DFT results

1. zincblende AlP (F-43m), arsenic replacing phosphorus, zero net charge: PBEsol shortest As–Al distance around As (×4) 2.43 Å, As–Al bond-stretching force constant (4 nearest Al neighbours) 6.4 eV/Å²